NbMnSi (Pnma), (210) surface / DFT-r2SCAN / E_vac − EF 4.59 eV
AgCuPdO2 (P1) / DFT-r2SCAN / formation energy -0.46 eV atom⁻¹
magnesium ruthenium oxide MgRu2O5 (C2/m, #12) / DFT-r2SCAN / formation energy -1.59 eV atom⁻¹
Bi4TeS5 (P-3m1, #164) / r2SCAN+rVV10 / cell volume per atom 27.5 Å3/atom